Computed values

Ga3Al2N3P2 in R3m, no. 160, (11-20) slab, film thickness 5.1 Å by HSE -> computed direct gap Eg,dir 1.674 eV